DFT results

Compound & Case & Method & Remark & Initial-state O 1s core-level binding energy shift relative to the O average in the defect-free film [eV] & Initial-state chemical shift of the O 1s XPS binding energy from the same atom's defect-free value [eV] \\
\hline
amorphous InGaZnO$_{4}$ & O atom (neighbours Ga at 1.81 Å (which has 4 O), Zn at 1.97 Å (5 O), In at 2.10 Å (5 O); 3.6 Å from the defect) at interstitial H (charge -1; as H on metal; nearest metals Ga at 1.6 Å, Zn at 1.7 Å, In at 2.9 Å, Zn at 3.0 Å and Zn at 3.5 Å) & DFT (r2SCAN) & not checked against measurements; a learned potential made the glass; usually not the lowest form at this charge; includes a lasting rearrangement of the glass; without the cell's charged background, about 0.2 eV higher per unit of positive charge; with the core hole its sign may differ & -0.25 & -0.41 \\
amorphous multicomponent oxide with In, Ga and Zn cations in a mole ratio of 10:1:1 & O atom (bonded to 2 In and 1 Ga; 2.77 Å from the defect) at an O vacancy holding one H (charge +1; as H on metal; the missing O was bonded to 3 In; nearest metals In at 1.8 Å, In at 2.2 Å, In at 2.3 Å, In at 3.2 Å and In at 3.6 Å) & DFT (r2SCAN) & not checked against measurements; a learned potential made the glass; without the cell's charged background, about 0.2 eV higher per unit of positive charge; with the core hole its sign may differ & 0.38 & 0.34 \\
amorphous multicomponent oxide with In, Ga and Zn cations in a mole ratio of 1:3:2 & O atom (bonded to 2 In, 1 Ga and 1 Zn; 3.37 Å from the defect) at an O vacancy (charge +2; the missing O was bonded to 1 In, 1 Ga and 1 Zn; nearest metals Zn at 2.4 Å, In at 2.9 Å, Ga at 3.2 Å, Ga at 3.3 Å and Ga at 3.4 Å) & DFT (r2SCAN) & not checked against measurements; a learned potential made the glass; without the cell's charged background, about 0.2 eV higher per unit of positive charge; with the core hole its sign may differ & 0.16 & 0.15 \\
amorphous multicomponent oxide with In, Ga and Zn cations in a mole ratio of 1:3:6 & O atom (bonded to 1 Ga and 2 Zn; 2.47 Å from the defect) at an O vacancy holding two H (charge 0; as two H on metals; the missing O was bonded to 1 In, 1 Ga and 2 Zn; nearest metals Ga at 1.8 Å, Zn at 1.8 Å, Zn at 2.5 Å, In at 2.9 Å and Zn at 3.5 Å) & DFT (r2SCAN) & not checked against measurements; a learned potential made the glass; includes a lasting rearrangement of the glass; with the core hole its sign may differ & 0.03 & -0.31 \\